## hexagonal SiC (P6$_{3}$mc), hexagonal wurtzite, tensile loading parallel to [2$\bar{1}$$\bar{1}$0], cell otherwise free to deform
r²SCAN results
true tensile stress (at 15% tensile strain): 51.0 GPa
true tensile stress (at 17.5% tensile strain): 55.1 GPa
true tensile stress (at 20% tensile strain): 58.2 GPa
true tensile stress (at 22.5% tensile strain): 60.4 GPa
true tensile stress (at 25% tensile strain): 61.8 GPa
true tensile stress (at 27.5% tensile strain): 62.3 GPa

## SnS2 (P-3m1), 1T polytype, in tension along [0001], other stresses relaxed
r²SCAN+rVV10 results
true tensile stress (at 10% tensile strain): 1.26 GPa
true tensile stress (at 11.2% tensile strain): 1.27 GPa
true tensile stress (at 12.5% tensile strain): 1.26 GPa
true tensile stress (at 15% tensile strain): 1.23 GPa
true tensile stress (at 17.5% tensile strain): 1.16 GPa

## cubic PtAl$_{2}$ (Fm$\bar{3}$m), fluorite structure, [100] tension at a constant hydrostatic pressure of 8 GPa, other stress components relaxed, stress and strain relative to the hydrostatic state
RPBE results
remark: past the first instability in r2SCAN
true tensile stress (at 10% tensile strain): 7.16 GPa
true tensile stress (at 12.5% tensile strain): 8.62 GPa
true tensile stress (at 15% tensile strain): 10.5 GPa
true tensile stress (at 17.5% tensile strain): 12.3 GPa
true tensile stress (at 20% tensile strain): 14.6 GPa
true tensile stress (at 22.5% tensile strain): 17.0 GPa

## cubic HfN (Fm$\bar{3}$m), tensile loading in the [111] direction, uniaxial stress state
PBEsol results
remark: past the first instability in r2SCAN
true tensile stress (at 50% tensile strain): 92.9 GPa

## cubic Mo$_{3}$Si (Pm$\bar{3}$n), Cr$_{3}$Si-type, uniaxial tension along [110], other stress components relaxed
r²SCAN results
true tensile stress (at 15% tensile strain): 29.2 GPa
true tensile stress (at 17.5% tensile strain): 30.4 GPa

## tetragonal CuAl$_{2}$ (I4/mcm), C16 crystal, stretched in the [110] direction, cell otherwise free to relax
r²SCAN results
remark: the structure may change to another form before the highest stress; past the first instability in r2SCAN
true tensile stress (at 15% tensile strain): 13.5 GPa
true tensile stress (at 17.5% tensile strain): 13.4 GPa
true tensile stress (at 20% tensile strain): 13.7 GPa
true tensile stress (at 22.5% tensile strain): 14.4 GPa
true tensile stress (at 25% tensile strain): 14.8 GPa
true tensile stress (at 26.2% tensile strain): 14.6 GPa

## WC (P-6m2), WC-type structure, in uniaxial strain normal to (0001), lateral lattice held
RPBE results
remark: past the first instability in r2SCAN
true tensile stress (at 15% tensile strain): 85.1 GPa
true tensile stress (at 18% tensile strain): 92.7 GPa
true tensile stress (at 21% tensile strain): 97.7 GPa
true tensile stress (at 24% tensile strain): 100.2 GPa
true tensile stress (at 27% tensile strain): 100.7 GPa
true tensile stress (at 30% tensile strain): 100.0 GPa

## Ru (P6$_{3}$/mmc), ordered Ta-for-Ru substitution (1 per 16 Ru sites), neutral Ru$_{15}$Ta supercell, space group P$\bar{6}$m2, uniaxial tension along [0001], all other stress components relaxed
RPBE results
true tensile stress (at 11.2% tensile strain): 35.8 GPa
true tensile stress (at 12.5% tensile strain): 35.1 GPa
true tensile stress (at 15% tensile strain): 34.3 GPa

## cubic NbC (Fm$\bar{3}$m), tensile loading in the [100] direction, uniaxial stress state
RPBE results
remark: past the first instability in r2SCAN
true tensile stress (at 7.5% tensile strain): 29.0 GPa
true tensile stress (at 10% tensile strain): 33.3 GPa
true tensile stress (at 12.5% tensile strain): 35.7 GPa
true tensile stress (at 15% tensile strain): 36.5 GPa
true tensile stress (at 17.5% tensile strain): 36.3 GPa
true tensile stress (at 20% tensile strain): 35.4 GPa

## tetragonal RuO$_{2}$ (P4$_{2}$/mnm), rutile-type structure, uniaxial tension along [100], other stresses relaxed
PBEsol results
remark: past the first instability in r2SCAN
true tensile stress (at 30% tensile strain): 46.4 GPa
true tensile stress (at 31.2% tensile strain): 45.7 GPa
true tensile stress (at 32.5% tensile strain): 44.4 GPa

## Cu (Fm$\bar{3}$m), ordered Si-for-Cu substitution (1 per 16 Cu sites), neutral Im-3m Cu$_{15}$Si cell, [110] uniaxial tensile loading, all other stresses relaxed to zero
RPBE results
true tensile stress (at 8.8% tensile strain): 4.00 GPa
true tensile stress (at 10% tensile strain): 3.61 GPa

## tetragonal Ti$_{2}$N (P4$_{2}$/mnm), anti-rutile-type structure, in tension along [100], other stresses relaxed
PBEsol results
true tensile stress (at 15% tensile strain): 25.0 GPa
true tensile stress (at 17.5% tensile strain): 27.3 GPa
true tensile stress (at 20% tensile strain): 28.9 GPa
true tensile stress (at 22.5% tensile strain): 30.1 GPa
true tensile stress (at 25% tensile strain): 30.5 GPa
true tensile stress (at 27.5% tensile strain): 30.8 GPa

## Co (P63/mmc), in tension along [2-1-13], other stresses relaxed
r²SCAN results
true tensile stress (at 7.8% tensile strain): 11.1 GPa

## InP (F-43m), ordered alloy with Ge on 1 of 8 In sites, neutral In7GeP8 cell of symmetry F-43m, in tension along [111], other stresses relaxed
RPBE results
true tensile stress (at 15% tensile strain): 8.63 GPa
true tensile stress (at 16.3% tensile strain): 8.68 GPa
true tensile stress (at 17.5% tensile strain): 8.65 GPa
true tensile stress (at 18.8% tensile strain): 8.36 GPa
true tensile stress (at 20% tensile strain): 7.85 GPa

## W (Pm-3n), A15 structure, in tension along [100], other stresses relaxed
PBEsol results
true tensile stress (at 1% tensile strain): 5.52 GPa
true tensile stress (at 2.5% tensile strain): 13.0 GPa
true tensile stress (at 5% tensile strain): 23.5 GPa
true tensile stress (at 7.5% tensile strain): 31.6 GPa
true tensile stress (at 10% tensile strain): 37.0 GPa
true tensile stress (at 12.5% tensile strain): 40.0 GPa

## tetragonal W$_{5}$Si$_{3}$ (I4/mcm), W$_{5}$Si$_{3}$-type, uniaxial tension along [100], other stress components relaxed
r²SCAN results
true tensile stress (at 15% tensile strain): 24.4 GPa
true tensile stress (at 17.5% tensile strain): 24.8 GPa
true tensile stress (at 20% tensile strain): 24.5 GPa
true tensile stress (at 22.5% tensile strain): 24.5 GPa
true tensile stress (at 25% tensile strain): 23.2 GPa

## hexagonal Be (P6$_{3}$/mmc), tensile loading in the [0001] direction, uniaxial stress state
PBEsol results
true tensile stress (at 15% tensile strain): 23.8 GPa
true tensile stress (at 17.5% tensile strain): 23.7 GPa
true tensile stress (at 20% tensile strain): 23.6 GPa
true tensile stress (at 22.5% tensile strain): 23.4 GPa
true tensile stress (at 25% tensile strain): 23.2 GPa

## tetragonal VAl$_{3}$ (I4/mmm), D0₂₂, uniaxial tension along [100], other stresses relaxed
r²SCAN results
remark: run without spin, though a magnetic state lies lower at the highest stress
true tensile stress (at 1% tensile strain): 2.02 GPa
true tensile stress (at 2.5% tensile strain): 5.02 GPa
true tensile stress (at 5% tensile strain): 9.80 GPa
true tensile stress (at 7.5% tensile strain): 14.2 GPa
true tensile stress (at 10% tensile strain): 17.9 GPa
true tensile stress (at 12.5% tensile strain): 20.6 GPa

## hexagonal Ti$_{5}$Si$_{3}$ (P6$_{3}$/mcm), Mn$_{5}$Si$_{3}$-type, uniaxial tension along [10$\bar{1}$0], other stress components relaxed
PBEsol results
remark: past the first instability in r2SCAN
true tensile stress (at 20% tensile strain): 28.8 GPa
true tensile stress (at 22.5% tensile strain): 29.8 GPa
true tensile stress (at 25% tensile strain): 29.9 GPa
true tensile stress (at 26.2% tensile strain): 29.7 GPa
true tensile stress (at 27.5% tensile strain): 28.0 GPa

## hexagonal TiB$_{2}$ (P6/mmm), AlB$_{2}$-type, uniaxial tension along [2$\bar{1}$$\bar{1}$0], other stress components relaxed
PBEsol results
remark: past the first instability in r2SCAN
true tensile stress (at 20% tensile strain): 73.8 GPa
true tensile stress (at 22.5% tensile strain): 76.2 GPa
true tensile stress (at 25% tensile strain): 77.6 GPa
true tensile stress (at 27.5% tensile strain): 78.0 GPa
true tensile stress (at 30% tensile strain): 77.4 GPa
true tensile stress (at 32.5% tensile strain): 76.2 GPa

## tetragonal TiO$_{2}$ (I4$_{1}$/amd), anatase, pulled along [110] with all other stresses relaxed to zero
PBEsol results
remark: past the first instability in r2SCAN
true tensile stress (at 37.5% tensile strain): 46.1 GPa
true tensile stress (at 40% tensile strain): 46.5 GPa
true tensile stress (at 42.5% tensile strain): 46.8 GPa
true tensile stress (at 45% tensile strain): 46.6 GPa
true tensile stress (at 47.5% tensile strain): 46.3 GPa
true tensile stress (at 50% tensile strain): 45.8 GPa

## cubic NbN (Fm$\bar{3}$m), uniaxial deformation normal to the (111) planes, Poisson effect suppressed
r²SCAN results
remark: in r2SCAN the structure is unstable, or nearly so, even before it's strained
true tensile stress (at 18% tensile strain): 47.9 GPa
true tensile stress (at 21% tensile strain): 53.3 GPa
true tensile stress (at 24% tensile strain): 58.8 GPa
true tensile stress (at 27% tensile strain): 64.0 GPa
true tensile stress (at 30% tensile strain): 68.9 GPa
true tensile stress (at 33% tensile strain): 73.2 GPa

## InAs (F-43m), under a constant hydrostatic pressure of 4 GPa, in tension along [100], other stresses relaxed, stress and strain counted from the hydrostatic state
RPBE results
true tensile stress (at 15% tensile strain): 8.33 GPa
true tensile stress (at 17.5% tensile strain): 9.73 GPa
true tensile stress (at 20% tensile strain): 11.0 GPa

## cubic BaF$_{2}$ (Fm$\bar{3}$m), cubic fluorite phase, [110] tensile loading, zero lateral and shear stresses
r²SCAN results
true tensile stress (at 1% tensile strain): 0.68 GPa
true tensile stress (at 2.5% tensile strain): 1.67 GPa
true tensile stress (at 5% tensile strain): 3.26 GPa
true tensile stress (at 7.5% tensile strain): 4.70 GPa
true tensile stress (at 10% tensile strain): 5.98 GPa
true tensile stress (at 12.5% tensile strain): 7.05 GPa